crystal; symmetry; case; method; remark; result
ordered Mg0.5Zn0.5S; P3m1, #156; uniaxially strained by +2% along [1-100]; PBEsol; -; "strain energy per atom 1.764 meV per atom; uniaxial stress (+ tensile, − compressive) 1.371 GPa"
carborundum (SiC); Cmmm, #65; ε_biax = +1.6% in the (001) plane, all other strains zero; GFN1-xTB (tight binding); -; "strain energy per atom 6.729 meV per atom; average in-plane normal stress (+ tensile, − compressive) 4.258 GPa"
MgAgAl4; C2/m, #12; ε_biax = +1.6% in the (001) plane; PBEsol; doubtful; strain energy per atom 2.782 meV per atom
Mg2CdZn3O6; P3m1, #156; ε_biax = +0.8% in the (10-10) plane; MACE-MPA-0 (machine-learned potential); -; "strain energy per atom 1.094 meV per atom; average in-plane normal stress (+ tensile, − compressive) 2.049 GPa"
ordered CdSe0.6Te0.4; R3m, #160; uniaxially strained by +1.5% along [0001]; N12; -; "strain energy per atom 1.055 meV per atom; uniaxial stress (+ tensile, − compressive) 0.865 GPa"
n = 2 Ruddlesden–Popper Sr3Ti2O7; -; [100]–[001] shear strain: +1.5%; PET-OMat-S (machine-learned potential); -; "strain energy per atom 0.720 meV per atom; τ 1.167 GPa"
TaP; I41md; -2.4% uniaxial strain along [110], other dimensions held; B1WC; -; "strain energy per atom 15.90 meV per atom; uniaxial stress (+ tensile, − compressive) -13.69 GPa"
GeSi5N8; F-43m; -1.6% uniaxial strain along [111]; GFN1-xTB (tight binding); -; "strain energy per atom 3.387 meV per atom; uniaxial stress (+ tensile, − compressive) -7.379 GPa"
1T-stannic selenide; P-3m1, #164; uniaxially strained by +3% along [11-20]; r2SCAN+D3(BJ); -; "strain energy per atom 6.739 meV per atom; uniaxial stress (+ tensile, − compressive) 2.647 GPa"
barium zinc oxide (BaZnO2); Cmcm, #63; ε_biax = +2% in the (010) plane; PBEsol+D3(BJ); -; "strain energy per atom 6.626 meV per atom; average in-plane normal stress (+ tensile, − compressive) 3.483 GPa"
BaCdOPo; P6_3mc, #186; ε_biax = +2.25% in the (10-10) plane; vdW-DF2; -; "strain energy per atom 5.348 meV per atom; average in-plane normal stress (+ tensile, − compressive) 1.148 GPa"
zinc-blende CdS; F-43m; +4.5% shear strain between [110] and [001]; r²SCAN; -; "strain energy per atom 4.173 meV per atom; τ 1.162 GPa"
ZnGa2STe2Se; P1, #1; ε_biax = -0.8% in the (100) plane; r²SCAN; -; "strain energy per atom 0.827 meV per atom; average in-plane normal stress (+ tensile, − compressive) -0.629 GPa"
AlBN2; Pm, #6; uniaxially strained by +2% along [100]; rev-vdW-DF2; -; "strain energy per atom 2.286 meV per atom; uniaxial stress (+ tensile, − compressive) 4.103 GPa"
Hg2Zn4S3Se3; P3m1, #156; uniaxially strained by -1% along [0001]; LDA; -; "strain energy per atom 0.732 meV per atom; uniaxial stress (+ tensile, − compressive) -0.993 GPa"
ordered MgNi2As0.5P1.5; Amm2, #38; [100]–[001] shear strain: +3.6%; MACE-MPA-0 (machine-learned potential); -; "strain energy per atom 0.215 meV per atom; τ 0.205 GPa"
cadmium silicon diphosphide chalcopyrite; -; uniaxially strained by +1.2% along [110]; r²SCAN; -; "strain energy per atom 0.994 meV per atom; uniaxial stress (+ tensile, − compressive) 1.238 GPa"
β-gallium mononitride; -; ε_biax = +3% in the (110) plane, all other strains zero; GFN1-xTB (tight binding); -; "strain energy per atom 15.83 meV per atom; average in-plane normal stress (+ tensile, − compressive) 6.085 GPa"
SnSi3; R3m; -1.6% biaxial strain in the (0001) plane; SevenNet-l3i5 (machine-learned potential); -; "strain energy per atom 4.796 meV per atom; average in-plane normal stress (+ tensile, − compressive) -2.033 GPa"
ordered Cd0.25Zn0.75Se0.5Te0.5; Pm, #6; ε_biax = -3.6% in the (010) plane; SOGGA; -; "strain energy per atom 21.20 meV per atom; average in-plane normal stress (+ tensile, − compressive) -3.465 GPa"
AgTlGeF6; P312; -1.5% biaxial strain in the (0001) plane; SevenNet-0 (machine-learned potential); -; "strain energy per atom 1.507 meV per atom; average in-plane normal stress (+ tensile, − compressive) -0.835 GPa"
AgPbSeF; P4/nmm, #129; ε_biax = -0.5% in the (001) plane; CHGNet 0.3.0 (machine-learned potential); -; "strain energy per atom 0.184 meV per atom; average in-plane normal stress (+ tensile, − compressive) -0.273 GPa"
BaGaAlSe4; P4/nbm, #125; ε_biax = +1.5% in the (001) plane, all other strains zero; r²SCAN; -; "strain energy per atom 2.578 meV per atom; average in-plane normal stress (+ tensile, − compressive) 0.907 GPa"
Na2PbI4; Cmmm; +1.2% biaxial strain in the (001) plane; PET-OMat-S (machine-learned potential); -; "strain energy per atom 0.668 meV per atom; average in-plane normal stress (+ tensile, − compressive) 0.213 GPa"
In2GaP3; I-4m2, #119; ε_biax = -2.25% in the (001) plane, all other strains zero; r²SCAN; -; "strain energy per atom 13.16 meV per atom; average in-plane normal stress (+ tensile, − compressive) -4.078 GPa"
BaSrAgBi; F-43m, #216; ε_biax = +3% in the (111) plane; r²SCAN; -; "strain energy per atom 10.57 meV per atom; average in-plane normal stress (+ tensile, − compressive) 1.559 GPa"
MgTl2SiTe4; I-42m; -1.5% uniaxial strain along [100]; r²SCAN; -; "strain energy per atom 0.596 meV per atom; uniaxial stress (+ tensile, − compressive) -0.401 GPa"
CaIrO3-type magnesium metagermanate; -; uniaxially strained by +1.5% along [010]; PBEsol; -; "strain energy per atom 1.940 meV per atom; uniaxial stress (+ tensile, − compressive) 4.517 GPa"
NiB4; R-3m, #166; ε_biax = +2% in the (0001) plane, all other strains zero; MACE-MPA-0 (machine-learned potential); -; "strain energy per atom 8.330 meV per atom; average in-plane normal stress (+ tensile, − compressive) 8.701 GPa"
Ti4ZrN4; I4/m; -3% biaxial strain in the (001) plane; GFN1-xTB (tight binding); -; "strain energy per atom 17.06 meV per atom; average in-plane normal stress (+ tensile, − compressive) -9.940 GPa"
YRu2GeSi; I4mm, #107; ε_biax = +3% in the (001) plane; HSE06; -; "strain energy per atom 29.39 meV per atom; average in-plane normal stress (+ tensile, − compressive) 9.072 GPa"
CdI2-type SiS2; P-3m1; +1.5% uniaxial strain along [11-20]; optB88-vdW; -; "strain energy per atom 2.300 meV per atom; uniaxial stress (+ tensile, − compressive) 2.575 GPa"